Calculated properties

Ba2 Ga1 In1 O5 (Imma) was studied in r2SCAN, where its B_0 equals 111 GPa.